Simulation summary

[PET-OMAD-S (machine-learned potential)] WAl4 in #1, silicon atom occupying an aluminum lattice site (site 7 of 7), 1-in-24 replacement: ΔE_sub = -0.13 eV
[DFT (r2SCAN)] ordered In0.8Ga0.2As in #8, germanium atom occupying an arsenic lattice site (site 1 of 5), 1-in-15 replacement (remark: doubtful): ΔE_sub = 1.45 eV
[MACE-MPA-0 (machine-learned potential)] Cu3CdAl8 in #65, gold atom occupying a copper lattice site (site 2 of 2), 1-in-6 replacement: ΔE_sub = -0.72 eV
[PET-OMat-S (machine-learned potential)] HfZr2N3 in #139, tungsten atom occupying a hafnium lattice site, 1-in-5 replacement: ΔE_sub = 3.77 eV